Simulation summary

1. Pm-3m Ti3AlN(100) on Fd-3m MgAl2O4(100): r2SCAN+rVV10 with HSE06 band edges (remark: this method failed a lab check: a barrier's change between two metals on one substrate) Schottky barrier to the conduction band 2.70 eV, Schottky barrier to the valence band 4.57 eV
2. KBr (100)/KAs (001): r2SCAN+rVV10 work of interfacial separation 0.285 J m⁻², shortest film–substrate distance 3.10 angstrom, interface dipole potential 0.346 eV